r2SCAN on HSE06 geometries gives Os substituting for Ga in monoclinic gallium oxide (charge +2, spin 3/2, on the Ga site with 6 O at a mean 2.00 Å, about Cs symmetry, nucleus: Ga with 6 O at 1.90 to 2.19 Å, 3.14 Å from the atom with the most spin, mean of 2 alike) (remark: the sign means little, as η is near 1) an e²qQ/h for ⁶⁹Ga of -14.4 MHz.
HSE predicts that the Al-Ca pair (Al<sub>Ga</sub>–Ca<sub>Ga</sub>) in GaN (gallium nitride) (charge 0, spin 1/2, about C1 symmetry, nucleus: Ga with 4 N at 1.93 to 1.95 Å, 3.38 Å from the atom with the most spin) has an e²qQ/h for ⁶⁹Ga of -3.89 MHz, an electric field gradient asymmetry parameter of 0.32, a net unpaired spin inside the atomic Voronoi polyhedron of -0.002 electrons, a local s-channel spin population (PAW-sphere projection) of -0.001 electrons and a PAW-sphere p spin population of the atom of -0.001 electrons.
HSE gives the Ga-O pair (Ga<sub>Si</sub>–O<sub>i</sub>) in 4H-silicon carbide (P6<sub>3</sub>mc, hexagonal) (4H polytype, charge 0, spin 1/2, on the quasi-cubic site of Si, about Cs symmetry, nucleus: Ga with 3 C at 1.94 to 1.96 Å and 1 O at 2.01 Å, part of the defect, 2.45 Å from the atom with the most spin) an e²qQ/h for ⁶⁹Ga of 90.0 MHz, an electric field gradient asymmetry parameter of 0.11, a net unpaired spin inside the atomic Voronoi polyhedron of 0.008 electrons, a local s-channel spin population (PAW-sphere projection) of -0.002 electrons, a PAW-sphere p spin population of the atom of -0.008 electrons and a d-orbital spin population in the atom's PAW sphere of 0.013 electrons.